{"compound": "Fd-3m diamond containing 5.5×10²¹ cm⁻³ of substitutional Te (3.12% of all C sites)", "system": "neutral dopants in a periodic supercell, lattice constants fixed at the undoped r2SCAN values, 3m site symmetry, without SOC", "method": "LAK on r²SCAN geometries", "remark": "not checked against measurements; another form is close in energy, and other methods may prefer it; its carriers are neither clearly free nor bound", "theoretical mean energy of the Te p level in the gap (above the valence band edge) [eV]": 3.92, "theoretical bottom of the Te p level in the gap (above the valence band edge) [eV]": 3.64, "theoretical top of the Te p level in the gap (above the valence band edge) [eV]": 4.14, "filling of the Te p level in the gap [%]": 98, "share on Te of the Te p level in the gap [%]": 36}